europium (Eu) [P63/mmc] by WC -> net moment 7.54 μB/atom
Cs2CrBr6 [Fm-3m], +1% uniaxial strain along [110] by MS-B86bl -> net moment 0.26 μB/atom
Rb2NiF4 [I4/mmm], spins 120° spiral by AM05 -> net moment 0.00 μB/atom
Nb2RuIrO8 [Imm2] by PBEsol -> net moment 0.07 μB/atom
CrGeO4 [P-421m] by HSE06 -> net moment 0.33 μB/atom
La2FeCoO6 [R-3], -2.25% uniaxial strain along [0001] by B3PW91 -> net moment 0.50 μB/atom
TaMnIr2 [P4/mmm], spins up-up-down by BLYP -> net moment 0.20 μB/atom
FeCu2 [P21/m], on the lattice of FeIr2 by PBEsol -> net moment 0.00 μB/atom
Mn4Fe4Co [I4/mmm] by MS-PBEl -> net moment 1.70 μB/atom
CrFe5Cu2 [I4/mmm] by r2SCAN (remark: doubtful) -> net moment 1.31 μB/atom
RhCo2Ni [Pmm2] by PBEsol -> net moment 1.19 μB/atom
CsVAs2S7 [C2] by PBEsol -> net moment 0.15 μB/atom
Fe2Ni [Immm], +2% biaxial strain in the (010) plane, other dimensions held by PBEsol -> net moment 1.97 μB/atom
HfPdNiAl [F-43m], on the lattice of HfPdAuAl by MS-PBEl -> net moment 0.00 μB/atom
NaMn3O6 [C2/m] by LDA+U -> net moment 1.00 μB/atom
NaNiTl2F6 [I4/mmm], on the lattice of NaPdTl2F6 by HSE06 -> net moment 0.10 μB/atom
weberite-type Gd3NbO7 [C2221], at 5 GPa by PBEsol -> net moment 1.91 μB/atom
MnFe3 [R-3m], +1.2% uniaxial strain along [0001] by PBEsol -> net moment 1.78 μB/atom
PuPd2Si2 [I4/mmm], +2.4% biaxial strain in the (110) plane, other dimensions held by r2SCAN -> net moment 0.00 μB/atom
K2NiF4-type Sr2FeO4, spins parallel by HSE06 -> net moment 0.57 μB/atom
Ba4NiAgO8 [Cmmm], +2% uniaxial strain along [100], other dimensions held by r2SCAN -> net moment 0.05 μB/atom
C14H8CuN6O2 [P-1], at 3 GPa by HSE06+D3(BJ) -> net moment 0.03 μB/atom
ZrMn6AlIn3Sn2 [P-6m2], spins ferromagnetic by MS-PBEl -> net moment 1.11 μB/atom
MoFeIrPb [R3m] by PBEsol -> net moment 0.00 μB/atom